monoclinic KTe5Tl (space group Cm) / PBEsol / unit-cell edge length a 11.00 Å / lattice parameter b 8.700 Å / unit-cell parameter c 5.673 Å
SrCa2Au3 (space group P4/mmm), (101) surface, 3.4 Å film / rev-vdW-DF2 / computed Eg 0.00 eV
monoclinic Ba2Cu5LaS6 (space group C2/m), substitutional Sb impurity at the S site (SbS) (3-fold site), on 1 of 12 sublattice sites / PET-OMat-S+D3(BJ) (machine-learned potential) / substitutional energy 2.20 eV
orthorhombic ordered Cd0.75Hg0.25Se(110) surface (space group Pmc21), 11.3 Å slab / HSE06 / E_vac − E_VBM 6.20 eV
tetragonal BeHgTe4Zn2 (space group I-4), substitutional In impurity at the Zn site (InZn) (site 2 of 2), on 1 of 10 sublattice sites / r2SCAN (remark: doubtful) / substitutional energy 1.14 eV
rock salt OSr / G0W0+BSE / n(589 nm) with excitonic effects 1.984; vs expt.: refractive index 1.87 (average index)
orthorhombic AlCo2Cu3Ni6 (space group Immm) / r2SCAN / average DOS within approximately ±0.4 eV of the Fermi level 0.764 states/eV per atom / spin polarisation in the vicinity of the Fermi level -57.26 % / maximum spin magnetic moment on a single atom 1.932 Bohr magnetons
Y4AgAl3, (110) film, about 10 Å thick, with In for the outermost Al / PBEsol / average DOS within approximately ±0.2 eV of the Fermi level 0.764 states/eV per atom
orthorhombic MgO3V (space group Cmcm), substitutional Na impurity at the Mg site (Na_{Mg}), on 1 of 6 sublattice sites / HISS (remark: doubtful: the result may owe much to the strain of another method's geometry) / computed width of the largest electronic gap close to EF 2.347 eV / computed E_gap (HOMO-LUMO) 2.347 eV
tetragonal Cs2F5In (space group P4/mmm), substitutional Rb impurity at the Cs site (RbCs), on 1 of 8 sublattice sites / HSE06 / substitutional energy 0.14 eV
stannite CdCu2S4Sn / HISS / computed E_gap (HOMO-LUMO) 1.813 eV
In2AlAsSb2 (space group Pm), neutral In-on-Al antisite (next to 2 As and 2 Sb), 24-atom cell / vdW-DF2 / computed E_gap (HOMO-LUMO) 0.021 eV
tetragonal Cu2O2Sr (space group I41/amd), substitutional Ag impurity at the Cu site (AgCu), on 1 of 12 sublattice sites / DD-r²SCANH / computed width of the largest electronic gap close to EF 3.510 eV / computed E_gap (HOMO-LUMO) 3.510 eV; vs expt.: undoped Cu2O2Sr (tetragonal, I41/amd): optical gap 3.3 eV (direct, approximate)
Ag6Al (space group R-3), (0001) surface, 11.6 Å film / r²SCAN+SOC (remark: doubtful: it includes the strain energy of another functional's geometry) / surface energy σ 0.96 J m-2
monoclinic La2Se3(100) surface (space group P21/m), 8.2 Å slab / OFR2 / E_vac − E_VBM 5.21 eV
monoclinic MnS6Te2 (space group C2/m), 2D form, 1 monolayer / HSE06 / net spin moment 0.33 μB/atom
monoclinic Ca2O6TiV (space group C2/m), neutral Ca vacancy (Vac_{Ca}), 40-atom supercell, referenced to the pure elements / PBEsol (remark: doubtful) / defect formation energy 4.97 eV
monoclinic ordered CdTe0.5S0.25Se0.25 (space group Cm) / OFR2 / computed Eg 0.67 eV
monoclinic Cd6SSeTe4 (space group Cm), neutral Te vacancy (VTe) (site 2 of 4), cell size N_atoms = 24 / PBEsol / average nearest-neighbor outward relaxation at the defect site -0.321 Å / maximum host-atom displacement Δr_max 0.783 Å
monoclinic Al7CaNi5 (space group C2), substitutional Ga impurity at the Al site (GaAl) (next to 6 Al and 4 Ni), on 1 of 14 sublattice sites / optPBE-vdW (remark: doubtful: it includes the strain energy of another functional's geometry) / substitutional energy 0.28 eV
UCoGa5 (space group P4/mmm) / HSE06 / average DOS within approximately ±0.4 eV of the Fermi level 0.438 states/eV per atom
Zr3AlN2 (space group P63/mmc), Hf substituting for Zr (6-fold site), 1 in 24 / HSE06 / average DOS within approximately ±0.4 eV of the Fermi level 0.336 states/eV per atom
tetragonal GeSY(100) surface (space group I4/mmm), 7.5 Å slab / r2SCAN / mean nearest-neighbour (NN) spacing 2.646 Å / film thickness (nucleus to nucleus) 6.285 Å / minimum interatomic distance 2.478 Å
cubic In3Te4 (space group P-43m), substitutional Cd impurity at the In site (CdIn), on 1 of 12 sublattice sites / r2SCAN / average DOS within approximately ±0.4 eV of the Fermi level 0.419 states/eV per atom